First-principles data

Al2Co4GaSn (space group #47) was studied in r²SCAN, where its mass density equals 8.005 g cm⁻³, its average nearest-neighbor distance ⟨dNN⟩ equals 2.471 Å, its unit-cell parameter a equals 2.948 Å, its b equals 4.105 Å, its c lattice constant equals 8.196 Å and its average bond length from Al to its 8 closest atoms equals 2.526 Å.
Within r²SCAN, cubic perovskite cesium calcium bromide (-0.5% uniaxial strain along [001]) is found to have a mass density of 3.689 g cm⁻³, an average nearest-neighbor distance ⟨dNN⟩ of 3.086 Å, a distance from calcium to the closest atom in its first coordination shell of 2.842 Å, a maximum distance from Ca to its first-shell neighbors of 2.858 Å and a mean transverse strain ε_trans of 0.077 %. In the lab, CsCaBr3 (Pm-3m) shows a density of 3.72 g/cm³ (Eu2+-doped).
RuTiZr2 (space group #139) was studied in r²SCAN, where its mass density equals 7.374 g cm⁻³, its average nearest-neighbor distance ⟨dNN⟩ equals 2.817 Å, its unit-cell parameter a equals 4.510 Å, its c lattice constant equals 14.67 Å and its average distance from the Zr site to its 14 nearest neighbors equals 3.148 Å.
NbRu3 (space group Pmm2) was studied in r²SCAN, where its mass density equals 11.32 g cm⁻³, its average nearest-neighbor distance ⟨dNN⟩ equals 2.683 Å, its unit-cell parameter a equals 2.834 Å, its b equals 4.368 Å, its c lattice constant equals 4.695 Å and its average distance from the Nb site to its 12 nearest neighbors equals 2.745 Å.
Within r²SCAN, RuWCN (space group Pmn21) is found to have a mass density of 12.59 g cm⁻³, an average nearest-neighbor distance ⟨dNN⟩ of 2.055 Å, a unit-cell parameter a of 2.893 Å, a b of 5.744 Å, a c lattice constant of 4.937 Å and an average distance from the Ru site to its 6 nearest neighbors of 2.232 Å.
aluminum monoselenide (space group #58) was studied in r²SCAN, where its mass density equals 3.297 g cm⁻³, its average nearest-neighbor distance ⟨dNN⟩ equals 2.432 Å, its unit-cell parameter a equals 5.907 Å, its b equals 9.450 Å, its c lattice constant equals 3.823 Å and its average distance from the Al site to its 4 nearest neighbors equals 2.475 Å.
silver bismuthate (space group #12) was studied in r²SCAN, where its mass density equals 7.921 g cm⁻³, its average nearest-neighbor distance ⟨dNN⟩ equals 2.161 Å, its unit-cell parameter a equals 5.718 Å, its b equals 9.784 Å, its c lattice constant equals 6.096 Å and its cell angle beta (conventional cell) equals 116.2 degrees. When AgBiO3 (ilmenite-type, R-3) is measured, the density is 8.18 g/cm³ (296 K, from unit cell, neutron powder diffraction).
Within r²SCAN, CuLaMg2P3 (space group #194) is found to have a mass density of 3.674 g cm⁻³, an average nearest-neighbor distance ⟨dNN⟩ of 2.556 Å, a unit-cell parameter a of 4.054 Å, a c lattice constant of 21.85 Å and an average distance from the Cu site to its 3 nearest neighbors of 2.341 Å.
Within GGA-PBEsol, Ru2VZr (space group #123) is found to have a mass density of 9.512 g cm⁻³, an average nearest-neighbor distance ⟨dNN⟩ of 2.634 Å, a unit-cell parameter a of 3.018 Å, a c lattice constant of 6.597 Å and an average distance from the V site to its 8 nearest neighbors of 2.565 Å.
Within r²SCAN, AuBaGa2Si (space group #107) is found to have a mass density of 7.590 g cm⁻³, an average nearest-neighbor distance ⟨dNN⟩ of 2.765 Å, a unit-cell parameter a of 4.526 Å, a c lattice constant of 10.72 Å and an average distance from the Ga site to its 4 nearest neighbors of 2.662 Å.
Within r²SCAN, MoHfTaC3 (space group Imm2) is found to have a mass density of 12.09 g cm⁻³, an average nearest-neighbor distance ⟨dNN⟩ of 2.224 Å, a unit-cell parameter a of 3.165 Å, a b of 4.488 Å, a c lattice constant of 9.499 Å and an average distance from the Mo site to its 6 nearest neighbors of 2.243 Å.
SSeSi (space group #4) was studied in HSE06+D3, where its mass density equals 2.972 g cm⁻³, its average nearest-neighbor distance ⟨dNN⟩ equals 2.175 Å, its unit-cell parameter a equals 6.029 Å, its b equals 8.068 Å, its c lattice constant equals 6.546 Å and its cell angle beta (conventional cell) equals 102.4 degrees. As measured, SSeSi (phase not stated) has a density of 2.63 g/cm³ (orthorhombic, shock-synthesised).